Computed values

BaIr2In9 in P6/mmm, Sn-for-In substitution (Sn(In)) (10-fold site), 1 in 18 by HSE06 hybrid DFT => substitution energy E_sub 0.34 eV
Sr2ScBiO6 in P2_1/c, Ba-for-Sr substitution (Ba(Sr)), 1 in 8 by optB88-vdW (remark: doubtful: it includes the strain energy of another functional's geometry) => substitution energy E_sub 0.21 eV